[RPBE] half-Heusler LuPtBi (F-43m, no. 216): formation energy from the elements = -0.95 eV atom⁻¹
[HSE06+D3] CeIn3 (Pm-3m, no. 221): formation energy from the elements = -0.65 eV atom⁻¹; vs experimental value: formation enthalpy -47.88 kcal/mol (AuCu3 type, 298 K, DTA)
[OFR2] cubic HgF2: formation energy from the elements = -1.41 eV atom⁻¹; vs experimental value: formation enthalpy -422.6 kJ/mol (fluorite (C1), 298.15 K)
[r2SCAN+rVV10, corrected for spin-orbit coupling] RbBiGeS4 (P2_1/c, no. 14): formation energy from the elements = -0.72 eV atom⁻¹
[r2SCAN0] Ba3V2O8 (R-3m): formation energy from the elements = -3.18 eV atom⁻¹
[vdW-DF2] rock-salt LiBr (Fm-3m): formation energy from the elements = -1.68 eV atom⁻¹; vs experimental value: formation enthalpy -1.82 eV/atom (NaCl type, 298 K)
[r2SCAN+rVV10] half-Heusler MnPtSn (F-43m): formation energy from the elements = -0.54 eV atom⁻¹
[revTPSS] Yb2Ti2O7 (Fd-3m): formation energy from the elements = -3.15 eV atom⁻¹
[r2SCAN+D3] α-WC: formation energy from the elements = -0.19 eV atom⁻¹; vs experimental value: formation enthalpy -9.67 kcal/mol (α, 298.15 K)
[BLYP] rock-salt TiC (Fm-3m): formation energy from the elements = -0.81 eV atom⁻¹; vs experimental value: formation enthalpy -185 kJ/mol (NaCl type, 298 K)
[revPBE] cubic CoSe2: formation energy from the elements = -0.18 eV atom⁻¹; vs experimental value: formation enthalpy -105.5 kJ/mol (298.15 K, selected mean of calorimetric and electrochemical cell values)
[DFT (PBEsol)] Ba3ThSe7 (Imm2, no. 44): formation energy from the elements = -1.66 eV atom⁻¹